With vdW-DF-cx, we obtain for Bi-site Sn in Bi2Pb2KCs (Cm, No. 8) (1 in 12) a D(E) averaged from about 0.4 eV below to about 0.4 eV above EF of 0.210 states/eV per atom. With r²SCAN, we obtain for Al-site Au in AlNb2C MAX phase (1 in 8) a D(E) averaged from about 0.4 eV below to about 0.4 eV above EF of 0.395 states/eV per atom. Calculations on Al2Cu3Ag2 (R3m, No. 160) with optB88-vdW yield a D(E) averaged from about 0.4 eV below to about 0.4 eV above EF of 0.305 states/eV per atom. With HSE, we obtain for a neutral N vacancy (site 2 of 4) in AlGa2N2As (Pm, No. 6) (24-atom cell) a D(E) averaged from about 0.4 eV below to about 0.4 eV above EF of 0.083 states/eV per atom. Calculations on Sn4NbTa (I4/mcm, No. 140) with MS-PBEl yield a D(E) averaged from about 0.4 eV below to about 0.4 eV above EF of 0.569 states/eV per atom. Calculations on Ga4BiTi7N4 (P-6m2, No. 187) (middle pair) with GGA-PBEsol yield a D(E) averaged from about 0.4 eV below to about 0.4 eV above EF of 0.509 states/eV per atom and a pair interaction energy E_int (negative values indicate attraction) of -0.347 eV. With MS1, we obtain for Cu-site Cd (next to 4 Cu, 2 Fe and 8 Hf) in Cu3FeHf4 (Pmmm, No. 47) (1 in 12) (remark: doubtful: the cells may differ in a second way, such as a distortion that only some of them made, so their differences needn't come from the stated change) a D(E) averaged from about 0.4 eV below to about 0.4 eV above EF of 0.720 states/eV per atom. Calculations on Cu-site Cd (site 1 of 4) in Cu7PdPt4 (P-3m1, No. 164) (14.3% Cd) with SCAN yield a D(E) averaged from about 0.4 eV below to about 0.4 eV above EF of 0.418 states/eV per atom. With r²SCAN, we obtain for In4Au3Sb2 (P3m1, No. 156) a D(E) averaged from about 0.4 eV below to about 0.4 eV above EF of 0.328 states/eV per atom. Calculations on Ca7Ba2 (P-31m, No. 162) with rSCAN yield a D(E) averaged from about 0.4 eV below to about 0.4 eV above EF of 1.231 states/eV per atom. With GGA-PBEsol, we obtain for Rh substituting for Co in LaCo2 (Fd-3m) (6.25% Rh) (remark: doubtful) a D(E) averaged from about 0.4 eV below to about 0.4 eV above EF of 1.305 states/eV per atom and a spin polarization near the Fermi level of -33.74 %. Calculations on a neutral F vacancy in CoBaF6 (R-3m, No. 166) (32-atom cell) with GGA-PBEsol yield a D(E) averaged from about 0.4 eV below to about 0.4 eV above EF of 0.563 states/eV per atom, a spin polarization near the Fermi level of -82.05 %, a cell spin magnetic moment of 7 μ_B and a max. atomic spin moment ms of 3.056 μ_B. Calculations on Ni-site Ir in L12 SnNi3 (Pm-3m, No. 221) (16.7% Ir) with r²SCAN yield a D(E) averaged from about 0.4 eV below to about 0.4 eV above EF of 0.899 states/eV per atom. With r²SCAN, we obtain for a neutral Ge vacancy in Ni5Ge2 (Cccm, No. 66) (28-atom cell) a D(E) averaged from about 0.4 eV below to about 0.4 eV above EF of 0.815 states/eV per atom. Calculations on In-site Zr in φ-In2Ag (I4/mcm, No. 140) (1 in 16) with r²SCAN yield a D(E) averaged from about 0.4 eV below to about 0.4 eV above EF of 0.416 states/eV per atom. With OFR2, we obtain for a neutral Si vacancy (site 1 of 3) in MoSiC2 (P1, No. 1) (24-atom cell) a D(E) averaged from about 0.4 eV below to about 0.4 eV above EF of 0.442 states/eV per atom. With r²SCAN, we obtain for La substituting for Th in Th2Al2C3 (Pnnm) (1 in 8) a D(E) averaged from about 0.4 eV below to about 0.4 eV above EF of 0.202 states/eV per atom. Calculations on Mn-site Y (14-fold site) in Mn3N2 (P4/mmm, No. 123) (1 in 24) with r²SCAN yield a D(E) averaged from about 0.4 eV below to about 0.4 eV above EF of 0.314 states/eV per atom, a spin polarization near the Fermi level of -4.92 %, a cell spin magnetic moment of 3.995 μ_B and a max. atomic spin moment ms of 3.585 μ_B. Calculations on Mg substituting for In (site 1 of 6) in In6N3PAs2 (P3m1) (1 in 18) with GGA-PBEsol yield a D(E) averaged from about 0.4 eV below to about 0.4 eV above EF of 0.161 states/eV per atom. With r2SCAN+SOC, we obtain for P-site Si (next to 1 La, 2 Sc and 3 Y) in ScY2LaP4 (P2/m, No. 10) (1 in 16) a D(E) averaged from about 0.4 eV below to about 0.4 eV above EF of 0.212 states/eV per atom. With DFT-LDA, we obtain for PtTiTe4 (P-3m1, No. 164) a D(E) averaged from about 0.4 eV below to about 0.4 eV above EF of 0.546 states/eV per atom. Calculations on Ge-site Sb (10-fold site) in Fe6ScGe4 (R-3m, No. 166) (1 in 16) with GGA-PBEsol (remark: not the ground state) yield a D(E) averaged from about 0.4 eV below to about 0.4 eV above EF of 1.014 states/eV per atom, a spin polarization near the Fermi level of -38.66 %, a cell spin magnetic moment of 39.17 μ_B and a max. atomic spin moment ms of 1.808 μ_B. With r²SCAN, we obtain for a neutral Pt antisite on the Rh site in PtRhCa6 (P-31c, No. 163) (32-atom cell) a D(E) averaged from about 0.4 eV below to about 0.4 eV above EF of 0.548 states/eV per atom. With r2SCAN+SOC, we obtain for Ag3Ti3S8 (R-3m, No. 166) a D(E) averaged from about 0.4 eV below to about 0.4 eV above EF of 0.315 states/eV per atom.